Simulation summary

V2CdTe4 (space group C2/m) by vdW-DF2 → volume 30 Å³/atom
K4PdPtS4 (space group Cm) by PBEsol → incompressibility 37 GPa
Zr2Ti (space group I4/mmm) by HSE06 (remark: doubtful: it includes the strain energy of another functional's geometry) → formation energy from the elements 0.1 eV atom⁻¹
LiNiRhTa (space group I-4m2) by PBEsol → θD from elastic constants 313.6 K
CdKSbBr5Cl (space group P1) by r2SCAN → average electron effective mass 1.02 m0
Sr2SiF8 (space group C2/m), +1% uniaxial strain along [001] by SevenNet-l3i5 (machine-learned potential) → lowest optical-branch frequency at the BZ center (negative for an imaginary mode) 76.38 cm⁻¹
Bi2SrS4 (space group R-3m) by r2SCAN+rVV10 → computed lowest direct band-gap energy E_dir 1.391 eV
Cu2Ni3Ge (space group Cmmm) by r2SCAN → incompressibility 193 GPa